First-principles data

Formula  Space group  Functional  Valence band maximum below the vacuum level [eV]
rock-salt YN(100) slab  No. 225  DFT-r2SCAN  3.33